Calculations on a neutral missing Se atom in monoclinic LuGeSe3 (P21/c, no. 14) (Se-rich growth conditions) with HSE06+D3 yield a formation energy of 1.55 eV.
With r2SCAN meta-GGA, we obtain for monoclinic PdCu2GeO4 (C2/m, no. 12) a density of 6.28 g/cm³, an energy above competing phases of 114 meV/atom and a cohesive energy of 4.32 eV/atom.